A neutral Ge vacancy in Mn6Ge2P in P-62m (27-atom cell, from the pure elements) was studied in DFT-PBEsol (remark: doubtful: it relaxed to a cell whose proportions differ from the given one's by over 8%), where its formation enthalpy equals 2.74 eV. A neutral silver antisite on the zinc site (AgZn) in Ag$_3$ZnAl$_6$ in P$\bar{3}$m1, no. 164 (40-atom cell) was studied in DFT-r2SCAN, where its average DOS within approximately ±0.4 eV of the Fermi level equals 0.301 states/eV per atom. UIrSn in P-62m was studied in DFT-PBEsol, where its unit cell dimension a equals 7.258 angstrom and its cell parameter along the c axis equals 4.025 angstrom. In experiments on it, a = 7.375, c = 4.01 Å (Fe2P type, X-ray diffraction). Within MGGAC, Na$_3$Ce$_2$C$_4$O$_{12}$F in P6$_3$/mmc, no. 194 is found to have a net magnetization of 0.09 μ_B/atom. Within PET-OMAD-S (machine-learned potential), SrSiV$_2$O$_8$ in P$\bar{3}$, no. 147 (remark: doubtful: the cell is unstable against strain in DFT) is found to have a bulk elastic modulus of 85 GPa. The (100) surface of NaLi2CrO4 in I-42m (5.0 Å film) was studied in DFT-HSE06, where its largest local spin magnetic moment μ$_{spin}$ equals 0.849 μB. Within DFT-r2SCAN, InGa$_2$N$_2$As(010) surface in Imm2, no. 44 (3.6 Å film) is found to have a work function Φ of 3.47 eV. Hf substituting for Bi in SrAgBiSe3 in P21/m (1 in 4) was studied in DFT-r2SCAN, where its unit cell dimension a equals 8.381 angstrom, its unit-cell edge length b equals 4.280 angstrom, its cell parameter along the c axis equals 9.264 angstrom, its average distance from the impurity site to the 6 nearest atoms equals 2.742 angstrom and its ΔV$_{atom}$/V$_{atom}$ equals -2.531 %. ordered Mg$_{0.2}$Hg$_{0.8}$Te(010) surface in R3m, no. 160 (6.9 Å film) was studied in AM05 (remark: doubtful: it includes the strain energy of another functional's geometry), where its surface energy γ equals 0.23 J/m². A freestanding sheet of ordered GaTe$_{0.5}$Se$_{0.5}$ in P6$_3$mc, no. 186 (1 layer) was studied in r2SCAN+D3(BJ) (remark: doubtful), where its E$_{vac}$ − E$_{CBM}$ equals 3.97 eV. Within DFT-PBEsol, Ta$_3$Nb$_8$ in C2/m, no. 12 (remark: without LO-TO splitting) is found to have a highest-frequency Γ mode without LO–TO splitting of 205 cm-1. Within DFT-r2SCAN, GaAl$_3$PAs$_3$ in P3m1, no. 156 is found to have a computed widest gap in the density of states around E$_F$ of 1.720 eV and a computed E$_{LUMO}$ − E$_{HOMO}$ of 1.720 eV. The (100) surface of Mg2CdZn2Se5 in Imm2 (4.1 Å film) was studied in DFT-r2SCAN, where its surface energy γ equals 0.37 J/m². Ag$_3$In(100) surface in Pmmn, no. 59 (7.1 Å film) was studied in DFT (LDA), where its computed band gap E$_g$ equals 0.00 eV. Within DFT-HSE06, NiCu$_2$Al$_3$(110) surface in P4/mmm, no. 123 (10.4 Å film) (remark: doubtful) is found to have an average DOS within approximately ±0.2 eV of the Fermi level of 0.233 states/eV per atom. Within DFT-HSE06, ordered Mg$_{0.5}$Hg$_{0.5}$S(010) surface in Cm, no. 8 (3.8 Å film) (remark: doubtful: it includes the strain energy of another functional's geometry) is found to have a surface energy γ of 0.28 J/m². Within DFT (LDA), an arsenic substitutional on ruthenium (AsRu) in Ru$_2$Al$_3$ in I4/mmm, no. 139 (25% As) is found to have an average DOS within approximately ±0.4 eV of the Fermi level of 0.235 states/eV per atom. Within DFT-PBEsol, D019 WIr$_3$ is found to have an average DOS within approximately ±0.4 eV of the Fermi level of 0.563 states/eV per atom, a G$_H$ of 217.8 GPa, an aggregate Young's modulus Y (VRH) of 550.2 GPa, a C11 of 691.0 GPa, a C12 of 222.7 GPa and a C13 of 228.8 GPa. ZrCoPt$_2$(100) surface in I4/mmm, no. 139 (7.8 Å film) was studied in DFT (LDA) (remark: doubtful: it includes the strain energy of another functional's geometry), where its surface energy γ equals 2.72 J/m². Ba$_2$MgSn$_2$ in C2/m, no. 12 was studied in PET-OMat-S (machine-learned potential), where its volume per atom equals 36.0 Å³/atom. Mg8O2AsS5 in Cm (far pair) was studied in PBEsol+D3, where its total magnetization of the cell equals 2 μB and its largest local spin magnetic moment μ$_{spin}$ equals 0.595 μB. Within DFT-PBEsol, Si_Al in UFe8Al4 in C2/m (1 in 8) (remark: doubtful) is found to have an average DOS within approximately ±0.4 eV of the Fermi level of 1.093 states/eV per atom, a spin polarization ratio near the Fermi energy of -18.91 %, a total magnetization of the cell of 21.02 μB and a largest local spin magnetic moment μ$_{spin}$ of 1.729 μB. Within DFT-HSE06, a silver substitutional on gold (AgAu) in δ-AuSn in P6$_3$/mmc, no. 194 (6.25% Ag) is found to have an average DOS within approximately ±0.4 eV of the Fermi level of 0.290 states/eV per atom. Ru substituting for In in φ-AgIn2 in I4/mcm (25% Ru) was studied in HISS, where its average DOS within approximately ±0.4 eV of the Fermi level equals 0.371 states/eV per atom.